formula; functional; remark; migration barrier of the pair of substitutional Nb and a vacancy on Rh sites (along [1-10]) [eV]; migration barrier of the pair of substitutional Nb and a vacancy on Rh sites (along [33-2]) [eV]
Nb diffusion along the Σ11 symmetric tilt grain boundary of fcc Rh with boundary plane (113) and tilt axis [1-10]; RPBE; the same calculation in r2SCAN missed its lab check; 0.84; 1.73